Computed values

[HSE06 hybrid DFT] A-La2O3, La-site Co, charge -2, spin 1, about C1 symmetry, nucleus: La with 7 O at 2.33 to 2.99 Å, 3.43 Å from the atom with the most spin, mean of 2 alike (remark: hardly checked against measurements for such a metal; the isotropic part lacks core polarization): ¹³⁹La isotropic hyperfine coupling constant = -2.94 MHz, anisotropic ¹³⁹La hyperfine coupling constant b (A∥ = a + 2b) = -0.31 MHz